DFT (r2SCAN) predicts that Ca2Cu7Al3 (P2/m) has a r2SCAN electron-phonon resistivity at 300 K in the lowest-resistivity direction of 8.63 μΩ·cm.
DFT (r2SCAN) gives AlZr₄N₃ (P6₃/mmc, hexagonal) a r2SCAN electron-phonon resistivity at 300 K in the lowest-resistivity direction of 57.79 μΩ·cm.